Simulation summary

Q: What does rev-vdW-DF2 give for W(110) with adsorbed WO2I (remark: some starts fell apart, so it may be short-lived)?
A: The d_min(W_ads-W_surf) is 2.49 Å, the shortest I-W distance (adsorbate I, surface W) is 2.93 Å, the shortest O-W distance (adsorbate O, surface W) is 2.04 Å, the W–I bond length in the adsorbate is 2.85 Å and the maximum W-O bond length within the adsorbate is 1.94 Å.